Calculated properties

compound	symmetry	case	theory	remark	¹⁴N NQCC [MHz]	local spin population from Voronoi analysis [electrons]
β-silicon nitride	P6_3/m	P–vacancy defect pair (P_Si–V_N), charge -1, spin 1/2, on the N site with 3 Si at a mean 1.74 Å, about C1 symmetry, nucleus: N with 3 Si at 1.72 to 1.81 Å, 3.3 Å from the atom with the most spin	r²SCAN on HSE06 geometries	this charge is never the stable one	-2.21	0.047